Compound	Case	Method	Remark	¹⁷O quadrupole coupling C_Q (eQV_zz/h) [MHz]
low-density a-InGaZnO4 (ρ = 5.53 g/cm³)	O atom (bonded to 3 In; 3.22 Å from the defect) at an O vacancy (charge 0; the missing O was bonded to 3 In and 1 Ga; nearest metals In at 1.5 Å, Ga at 1.8 Å, In at 2.6 Å, In at 2.7 Å and Ga at 3.2 Å)	LAK on r2SCAN geometries	such values missed their lab check; a learned potential made the glass; includes a lasting rearrangement of the glass	2.73